Calculations on rhombohedral BiSb3Se6 [No. 160] (under biaxial strain of -4.5% in the (0001) plane) with PBE+D3(BJ) yield a calculated band gap of 0.00 eV.

With r2SCAN+D3(BJ), we obtain for 3R-WS2 a calculated band gap of 1.15 eV. In the lab, it shows an optical gap of 2.07 eV (3R).

With HSE06@PBE, we obtain for orthorhombic Al3P2As [No. 44] (uniaxially strained by -0.75% along [001]) a calculated band gap of 2.14 eV.

Calculations on rhombohedral MgCu4O5 [No. 166] with DFT-PBE yield a calculated band gap of 0.00 eV.